DFT-r2SCAN gives Co2RuZnN [P4/mmm] a volume-normalized absorption cross section of a small nanosphere in water (400–700 nm) of 17 μm²/μm³ and a volume-normalized absorption cross section of a small nanosphere in water (700–1350 nm) of 3.6 μm²/μm³.
DFT-r2SCAN gives CuNiBa2As2 [P-6m2] a volume-normalized absorption cross section of a small nanosphere in water (400–700 nm) of 17 μm²/μm³ and a volume-normalized absorption cross section of a small nanosphere in water (700–1350 nm) of 10 μm²/μm³.
DFT-r2SCAN gives Mg6ZnBi [Amm2] a volume-normalized absorption cross section of a small nanosphere in water (400–700 nm) of 7.1 μm²/μm³ and a volume-normalized absorption cross section of a small nanosphere in water (700–1350 nm) of 2.0 μm²/μm³.
DFT-r2SCAN predicts that Ga8ZnAg5 [I-4] has a volume-normalized absorption cross section of a small nanosphere in water (400–700 nm) of 8.2 μm²/μm³ and a volume-normalized absorption cross section of a small nanosphere in water (700–1350 nm) of 1.8 μm²/μm³.
r2SCAN+rVV10 gives IrAuTe4 [P2/m] a volume-normalized absorption cross section of a small nanosphere in water (400–700 nm) of 13 μm²/μm³ and a volume-normalized absorption cross section of a small nanosphere in water (700–1350 nm) of 3.0 μm²/μm³.
DFT-r2SCAN gives Zr4InSnC2 [P-6m2] a volume-normalized absorption cross section of a small nanosphere in water (400–700 nm) of 15 μm²/μm³ and a volume-normalized absorption cross section of a small nanosphere in water (700–1350 nm) of 5.4 μm²/μm³.
DFT-r2SCAN predicts that Cu2PtCa2 [Immm] has a volume-normalized absorption cross section of a small nanosphere in water (400–700 nm) of 22 μm²/μm³ and a volume-normalized absorption cross section of a small nanosphere in water (700–1350 nm) of 9.4 μm²/μm³.
DFT-r2SCAN gives Ta2Ni3Si [R-3m] a volume-normalized absorption cross section of a small nanosphere in water (400–700 nm) of 14 μm²/μm³ and a volume-normalized absorption cross section of a small nanosphere in water (700–1350 nm) of 4.3 μm²/μm³.
DFT-r2SCAN gives Zn3Au4AgSr2 [P-4m2] a volume-normalized absorption cross section of a small nanosphere in water (400–700 nm) of 25 μm²/μm³ and a volume-normalized absorption cross section of a small nanosphere in water (700–1350 nm) of 3.8 μm²/μm³.
DFT-r2SCAN gives Ni4FeS4 [I-42m] a volume-normalized absorption cross section of a small nanosphere in water (400–700 nm) of 31 μm²/μm³ and a volume-normalized absorption cross section of a small nanosphere in water (700–1350 nm) of 6.4 μm²/μm³.
DFT-r2SCAN gives Ni12Hf2P7 [P-6] a volume-normalized absorption cross section of a small nanosphere in water (400–700 nm) of 16 μm²/μm³ and a volume-normalized absorption cross section of a small nanosphere in water (700–1350 nm) of 5.9 μm²/μm³.
DFT-r2SCAN gives Nb2V2C3 [C2/m] a volume-normalized absorption cross section of a small nanosphere in water (400–700 nm) of 13 μm²/μm³ and a volume-normalized absorption cross section of a small nanosphere in water (700–1350 nm) of 4.9 μm²/μm³.
DFT-r2SCAN gives MnRh2Ir [I4/mmm] a volume-normalized absorption cross section of a small nanosphere in water (400–700 nm) of 7.7 μm²/μm³ and a volume-normalized absorption cross section of a small nanosphere in water (700–1350 nm) of 2.6 μm²/μm³.
DFT-r2SCAN gives OsVTa6 [I4/mmm] a volume-normalized absorption cross section of a small nanosphere in water (400–700 nm) of 12 μm²/μm³ and a volume-normalized absorption cross section of a small nanosphere in water (700–1350 nm) of 4.9 μm²/μm³.
DFT-r2SCAN gives Ti4C3 [R-3m] a volume-normalized absorption cross section of a small nanosphere in water (400–700 nm) of 13 μm²/μm³ and a volume-normalized absorption cross section of a small nanosphere in water (700–1350 nm) of 5.5 μm²/μm³.
DFT-r2SCAN predicts that ReNb3Ta4 [P4/mmm] has a volume-normalized absorption cross section of a small nanosphere in water (400–700 nm) of 13 μm²/μm³ and a volume-normalized absorption cross section of a small nanosphere in water (700–1350 nm) of 5.3 μm²/μm³.
DFT-r2SCAN predicts that RuMn4Ti5 [P4/mmm] has a volume-normalized absorption cross section of a small nanosphere in water (400–700 nm) of 11 μm²/μm³ and a volume-normalized absorption cross section of a small nanosphere in water (700–1350 nm) of 6.1 μm²/μm³.
DFT-r2SCAN gives Hf3ZnAl3 [C2/m] a volume-normalized absorption cross section of a small nanosphere in water (400–700 nm) of 14 μm²/μm³ and a volume-normalized absorption cross section of a small nanosphere in water (700–1350 nm) of 5.9 μm²/μm³.
DFT-r2SCAN predicts that AlAu4La2Si3 [P-4m2] has a volume-normalized absorption cross section of a small nanosphere in water (400–700 nm) of 14 μm²/μm³ and a volume-normalized absorption cross section of a small nanosphere in water (700–1350 nm) of 7.8 μm²/μm³.
DFT-r2SCAN gives In2Ag3Sr [P63/mmc] a volume-normalized absorption cross section of a small nanosphere in water (400–700 nm) of 19 μm²/μm³ and a volume-normalized absorption cross section of a small nanosphere in water (700–1350 nm) of 4.3 μm²/μm³.
DFT-r2SCAN predicts that Sn2InRh2NiLa3 [Amm2] has a volume-normalized absorption cross section of a small nanosphere in water (400–700 nm) of 14 μm²/μm³ and a volume-normalized absorption cross section of a small nanosphere in water (700–1350 nm) of 4.5 μm²/μm³.
DFT-r2SCAN gives La2Rh3IrSn4 [P-4m2] a volume-normalized absorption cross section of a small nanosphere in water (400–700 nm) of 21 μm²/μm³ and a volume-normalized absorption cross section of a small nanosphere in water (700–1350 nm) of 7.1 μm²/μm³.
DFT-r2SCAN predicts that YKB12 [Fm-3m] has a volume-normalized absorption cross section of a small nanosphere in water (400–700 nm) of 5.2 μm²/μm³ and a volume-normalized absorption cross section of a small nanosphere in water (700–1350 nm) of 0.25 μm²/μm³.
DFT-r2SCAN predicts that YScPtZn [F-43m] has a volume-normalized absorption cross section of a small nanosphere in water (400–700 nm) of 26 μm²/μm³ and a volume-normalized absorption cross section of a small nanosphere in water (700–1350 nm) of 7.6 μm²/μm³.
DFT-r2SCAN predicts that Ru3Rh [P-6m2] has a volume-normalized absorption cross section of a small nanosphere in water (400–700 nm) of 5.5 μm²/μm³ and a volume-normalized absorption cross section of a small nanosphere in water (700–1350 nm) of 2.5 μm²/μm³.
DFT-r2SCAN gives Zr2Ir3Al9 [Cmcm] a volume-normalized absorption cross section of a small nanosphere in water (400–700 nm) of 9.9 μm²/μm³ and a volume-normalized absorption cross section of a small nanosphere in water (700–1350 nm) of 2.8 μm²/μm³.
DFT-r2SCAN gives SnPdAu2 [I-4m2] a volume-normalized absorption cross section of a small nanosphere in water (400–700 nm) of 18 μm²/μm³ and a volume-normalized absorption cross section of a small nanosphere in water (700–1350 nm) of 4.6 μm²/μm³.
DFT-r2SCAN gives AlNbNi2 [P63/mmc] a volume-normalized absorption cross section of a small nanosphere in water (400–700 nm) of 8.7 μm²/μm³ and a volume-normalized absorption cross section of a small nanosphere in water (700–1350 nm) of 3.0 μm²/μm³.
DFT-r2SCAN gives Ir5MoNb4 [P4/mmm] a volume-normalized absorption cross section of a small nanosphere in water (400–700 nm) of 8.2 μm²/μm³ and a volume-normalized absorption cross section of a small nanosphere in water (700–1350 nm) of 5.7 μm²/μm³.
DFT-r2SCAN predicts that AlAu6Sc5 [Immm] has a volume-normalized absorption cross section of a small nanosphere in water (400–700 nm) of 23 μm²/μm³ and a volume-normalized absorption cross section of a small nanosphere in water (700–1350 nm) of 7.1 μm²/μm³.
DFT-r2SCAN gives Ir3Ti2Hf [P4/mmm] a volume-normalized absorption cross section of a small nanosphere in water (400–700 nm) of 9.3 μm²/μm³ and a volume-normalized absorption cross section of a small nanosphere in water (700–1350 nm) of 4.8 μm²/μm³.
r2SCAN+rVV10 predicts that CaLa2SnO [P4/mmm] has a volume-normalized absorption cross section of a small nanosphere in water (400–700 nm) of 18 μm²/μm³ and a volume-normalized absorption cross section of a small nanosphere in water (700–1350 nm) of 11 μm²/μm³.